Simulation summary

vdW-DF-cx predicts that W4Ir2PtAg (Pmm2, No. 25) (biaxial ε_∥ = -1%, (001) plane) has a near-Fermi-level density of states (DOS, window half-width ≈ 0.2 eV) of 0.531 states/eV per atom.

PBEsol gives Mg3Y3PtCuAl (P-6, No. 174) a unit cell dimension a of 7.665 Å, a lattice parameter c of 3.823 Å, a density of 5.337 g cm⁻³ and an average distance from each atom to its closest neighbor of 2.798 Å.